Computed values

GGA-PBEsol gives a (110) superlattice of rock-salt MgO and CaO (2 and 2 cation planes in turn, stress-free) (remark: not checked against measurements) an energy relative to 0.5 rock-salt MgO + 0.5 rock-salt CaO of 161.1 meV per formula unit.